Simulation summary

crystal  system  functional  remark  result
substitutional Ge on the Zr site in amorphous ZrB$_2$  site average  RPBE on r2SCAN geometries  not checked against measurements; a learned potential made the glass  substitution energy (against bulk Ge and bulk Zr) 3.04 eV
Ir substituting for one Ni atom at a depth of 0.1 Å in Ni/Si-terminated NiSi(010)  axis convention b < a < c  rev-vdW-DF2  this method missed its lab check on pure metals  substitution energy (Ir taken from solid Ir, Ni returned to ferromagnetic solid Ni) 0.00 eV; segregation energy (from the like site 5.0 Å deep, negative if this site is favored) 0.28 eV
substitutional Be on the Ti site in amorphous TiB$_2$  site average  r²SCAN  not checked against measurements; a learned potential made the glass  substitution energy (against bulk Be and bulk Ti) 2.47 eV
Al-terminated RuAl(100) with one Al atom in the surface plane replaced by Rh  -  rev-vdW-DF2  this method missed its lab check on pure metals  substitution energy (Rh taken from solid Rh, Al returned to solid Al) 1.85 eV; segregation energy (from the like site 5.8 Å deep, negative if this site is favored) -0.34 eV
substitutional La on the Cu site in amorphous Cu$_{50}$Ta$_{50}$  site average  RPBE on r2SCAN geometries  not checked against measurements; a learned potential made the glass; only 2 sites gave a value  substitution energy (against bulk La and bulk Cu) 2.18 eV
H in place of one Ru atom 3.9 Å below the stepped Ru(10-15) surface  H sits at the side of the vacancy, whose formation is included  rev-vdW-DF2  this method missed its lab check on pure metals  substitution energy (H taken from gaseous ½ H2, Ru returned to solid Ru) 2.56 eV
Pd in place of one Zr atom 1.1 Å below the Si-terminated ZrSi2(021) surface  axes c < a < b  rev-vdW-DF2  this method missed its lab check on pure metals  substitution energy (Pd taken from solid Pd, Zr returned to solid Zr) 1.67 eV; segregation energy (from the like site 4.6 Å deep, negative if this site is favored) -1.23 eV
substitutional H on the Si site 4.6 Å below the Si/Ti-terminated C54-TiSi$_2$(131) surface  axes a < b < c, H sits at the side of the vacancy, whose formation is included  rev-vdW-DF2  this method missed its lab check on pure metals  substitution energy (H taken from gaseous ½ H2, Si returned to solid Si) 2.15 eV
one Ni atom replacing one Sc atom 2.6 Å under the Sc-terminated (010) face of ScSi  setting with b > a > c, off-site relaxation of Ni  RPBE on rescaled rev-vdW-DF2 geometries  the same calculation in rev-vdW-DF2 missed its lab check on pure metals  substitution energy (Ni taken from ferromagnetic solid Ni, Sc returned to solid Sc) 2.08 eV; segregation energy (from the like site 4.8 Å deep, negative if this site is favored) -0.05 eV
Hf in place of one Ta atom 0.9 Å below the N-terminated ε-TaN(10-11) surface  -  r2SCAN+rVV10 on rescaled rev-vdW-DF2 geometries  the same calculation in rev-vdW-DF2 missed its lab check on pure metals  substitution energy (Hf taken from solid Hf, Ta returned to solid Ta) -1.02 eV; segregation energy (from the like site 3.3 Å deep, negative if this site is favored) -0.32 eV
Ta in place of one N atom 2.1 Å below the TiN(100) surface  Ta relaxes off the site  r2SCAN+rVV10 on rescaled rev-vdW-DF2 geometries  the same calculation in rev-vdW-DF2 missed its lab check on pure metals; metastable, as a structure with a displaced host atom lies over 1 eV lower  substitution energy (Ta taken from solid Ta, N returned to gaseous NH3 minus 3/2 H2) 12.25 eV; segregation energy (from the like site 4.3 Å deep, negative if this site is favored) 0.28 eV
Pd_Ni defect at a site 5.2 Å under the (100) surface of ferromagnetically ordered Ni  -  RPBE on rescaled rev-vdW-DF2 geometries  the same calculation in rev-vdW-DF2 missed its lab check on pure metals  substitution energy (Pd taken from solid Pd, Ni returned to ferromagnetic solid Ni) 0.20 eV
Ga in place of one Ti atom 4.5 Å below the Ti(0001) surface  -  RPBE on rescaled rev-vdW-DF2 geometries  the same calculation in rev-vdW-DF2 missed its lab check on pure metals; magnetic, but relaxed without spin  substitution energy (Ga taken from gaseous GaH3 minus 3/2 H2, Ti returned to solid Ti) -2.22 eV
substitutional Ga on the Ta site in amorphous Ta$_{50}$Si$_{20}$N$_{30}$  site average  PBEsol on r2SCAN geometries  not checked against measurements; a learned potential made the glass  substitution energy (against bulk Ga and bulk Ta) 1.61 eV
Sb on Ru's site in amorphous Ru46W28N26  mean over sites  r²SCAN  not checked against measurements; a learned potential made the glass; only 2 sites gave a value  substitution energy (against bulk Sb and bulk Ru) 0.15 eV
Rh in place of one Mo atom 4.1 Å below the Si-terminated Mo3Si(110) surface  -  r2SCAN+rVV10 on rescaled rev-vdW-DF2 geometries  the same calculation in rev-vdW-DF2 missed its lab check on pure metals  substitution energy (Rh taken from solid Rh, Mo returned to solid Mo) 0.64 eV
Ti on W's site in amorphous W39Si23N38  mean over sites  PBEsol on r2SCAN geometries  not checked against measurements; a learned potential made the glass  substitution energy (against bulk Ti and bulk W) -1.99 eV
substitutional Mg at the Mo site 2.3 Å below the Mo/Si-terminated (110) surface of tetragonal MoSi$_2$  -  r2SCAN+rVV10 on rescaled rev-vdW-DF2 geometries  the same calculation in rev-vdW-DF2 missed its lab check on pure metals  substitution energy (Mg taken from solid Mg, Mo returned to solid Mo) 3.15 eV; segregation energy (from the like site 4.6 Å deep, negative if this site is favored) -0.32 eV
Ir in place of one Rh atom in the top plane of the Rh(111) surface  -  rev-vdW-DF2  this method missed its lab check on pure metals  substitution energy (Ir taken from solid Ir, Rh returned to solid Rh) 0.05 eV; segregation energy (from the like site 4.3 Å deep, negative if this site is favored) 0.13 eV
Ni substituting for one Ti atom at a depth of 3.1 Å in Si/Ti-terminated TiSi(210)  axis convention b < c < a  RPBE on rescaled rev-vdW-DF2 geometries  the same calculation in rev-vdW-DF2 missed its lab check on pure metals  substitution energy (Ni taken from ferromagnetic solid Ni, Ti returned to solid Ti) 2.00 eV; segregation energy (from the like site 5.1 Å deep, negative if this site is favored) -0.05 eV
Ir substituting for one Co atom at a depth of 0.2 Å in Al/Co-terminated CoAl(110)  -  RPBE on rescaled rev-vdW-DF2 geometries  the same calculation in rev-vdW-DF2 missed its lab check on pure metals  substitution energy (Ir taken from solid Ir, Co returned to ferromagnetic solid Co) -1.02 eV; segregation energy (from the like site 4.1 Å deep, negative if this site is favored) -0.35 eV
substitutional Mn atom in the top layer of Cu(100)  -  RPBE on rescaled rev-vdW-DF2 geometries  the same calculation in rev-vdW-DF2 missed its lab check on pure metals  substitution energy (Mn taken from a free Mn atom, Cu returned to solid Cu) -2.87 eV; segregation energy (from the like site 5.4 Å deep, negative if this site is favored) 0.10 eV
Ni substituting for one Si atom at a depth of 5.1 Å in Si/Ti-terminated Ti$_5$Si$_3$(0001)  -  RPBE on rescaled rev-vdW-DF2 geometries  the same calculation in rev-vdW-DF2 missed its lab check on pure metals  substitution energy (Ni taken from ferromagnetic solid Ni, Si returned to solid Si) 1.55 eV
Pd in place of one Si atom 5.1 Å below the Si-terminated PtSi(011) surface  axes b < a < c  BEEF-vdW on rescaled rev-vdW-DF2 geometries  the same calculation in rev-vdW-DF2 missed its lab check on pure metals  substitution energy (Pd taken from solid Pd, Si returned to solid Si) 0.83 eV